We ran r2SCAN+SOC on a neutral native Y interstitial in Y8SbAs3Te4 (space group R-3m) (32-atom cell, from the pure elements) (remark: doubtful: it includes the strain energy of another functional's geometry) and found that its defect formation energy is 4.75 eV.
When ReCr5 (space group P-1) is calculated with r²SCAN, the density of states within about 0.4 eV of the Fermi energy is 0.844 states/eV per atom, the polycrystalline shear modulus in the Voigt-Reuss-Hill approximation is 146.6 GPa, the E_Hill is 377.4 GPa, the Voigt-Reuss-Hill Poisson ratio ν_VRH is 0.287, the longitudinal wave velocity of the polycrystalline aggregate is 6.899 km s⁻¹ and the transverse elastic wave velocity in the polycrystal is 3.770 km s⁻¹.
We ran r²SCAN on a Pb-for-Sn substitution (site 1 of 2) in Cd3Sn4HgTe8 (space group C2/m) (1 in 8) and found that its energy of substitution is -0.38 eV.
We ran r²SCAN on a Na-for-Al substitution in calcium titanate-type magnesium aluminium oxide (8.33% Na) and found that its length of lattice vector a is 2.796 Å, its unit-cell parameter b is 9.270 Å, its unit cell dimension c is 9.439 Å, its mean dopant–neighbour distance over the 6 closest atoms is 2.152 Å and its ΔV/V (per-atom volumes) is 2.555 %.
When a dilanthanum triselenide(100) slab (space group P2_1/m) (8.2 Å film) is calculated with HSE06, the CBM depth below vacuum is 3.58 eV.
When a Zr3Se2(100) slab (space group I4/mmm) (7.3 Å film) is calculated with HSE06, the density of states within about 0.2 eV of the Fermi energy is 0.766 states/eV per atom.
When a CdHgSSe(100) slab (space group Pmn2_1) (4.2 Å film) is calculated with BEEF-vdW (remark: doubtful: it includes the strain energy of another functional's geometry), the surface formation energy is 0.21 J/m^2.
We ran PBEsol on alpha-cristobalite germanium oxide (space group P4_12_12) and found that its calculated lowest direct band-gap energy E_dir is 3.379 eV. When GeO2 (rutile, P42/mnm) is measured, the band gap is 4.68 eV.
We ran HSE06 on an Au4In2Sb(11-20) slab (space group R-3m) (9.0 Å film) (remark: doubtful: it includes the strain energy of another functional's geometry) and found that its surface formation energy is 0.47 J/m^2.
We ran HSE06 on a Pd4Ag(001) slab (space group Immm) (20.8 Å film) and found that its calculated bandgap is 0.00 eV.
We ran PBEsol+DMFT on an Ir4Ni(100) slab (space group I4/m) (6.0 Å film) and found that its maximum long-time d-shell magnetic moment in the paramagnetic phase is 0.139 μB, its max. instantaneous d moment is 1.066 μB and its quasiparticle mass enhancement is 1.108.
When CsVMo2O8 (space group P-3) is calculated with vdW-DF2, the max. atomic spin moment m_s is 1.591 μB.
We ran PBEsol+DMFT on Co3Pd (space group P6_3/mmc) and found that its maximum long-time d-shell magnetic moment in the paramagnetic phase is 1.165 μB, its max. instantaneous d moment is 1.737 μB and its quasiparticle mass enhancement is 3.076.
We ran r²SCAN on a Ti-for-Nb substitution in NbVGe2Sb2 (space group P4mm) (1 in 4) and found that its density of states within about 0.4 eV of the Fermi energy is 0.314 states/eV per atom.
We ran PBEsol+SOC on a sheet of FePd2O6 (space group P-31m) (2 layers) and found that its max. atomic spin moment m_s is 1.785 μB and its maximum magnitude of the site-projected orbital moment is 0.122 μB.
We ran r2SCAN+rVV10 on Cr2Ga2SeS5 (space group Cm) and found that its E_f is -0.95 eV/atom.
When a Cd4HgSeTe4(010) slab (space group Cm) (9.1 Å film) is calculated with r²SCAN, the CBM depth below vacuum is 3.97 eV.
When a neutral missing Co atom in Rh2CoAl3 (space group P4/mmm) (24-atom cell) is calculated with HSE06, the density of states within about 0.4 eV of the Fermi energy is 0.190 states/eV per atom, the spin polarization near the Fermi level is 11.20 %, the M_tot per cell is 1.759 μB and the max. atomic spin moment m_s is 1.238 μB.
When a Si-for-Al substitution in Y2Cu3Zn4Al (space group P-4m2) (1 in 4) is calculated with HSE06, the density of states within about 0.4 eV of the Fermi energy is 0.426 states/eV per atom.
We ran PBEsol+DMFT on a neutral missing O atom (site 3 of 5) in vanadia (space group Cc) (28-atom cell) and found that its maximum long-time d-shell magnetic moment in the paramagnetic phase is 0.898 μB and its max. instantaneous d moment is 1.645 μB.
We ran r²SCAN on Fe2PtNi6 (space group C2/m) and found that its volume is 11.4 A^3/atom.
When a Ni-for-Cu substitution in ScCu4In (space group F-43m) (1 in 16) is calculated with HSE06, the density of states within about 0.4 eV of the Fermi energy is 0.291 states/eV per atom.
When Sc2Ir3Ga (space group P-3m1) is calculated with rev-vdW-DF2, the density of states within about 0.4 eV of the Fermi energy is 0.184 states/eV per atom.
When In8PAs3Sb4 (space group Pmm2) is calculated with PBEsol, the calculated energy gap between occupied and unoccupied states is 0.000 eV.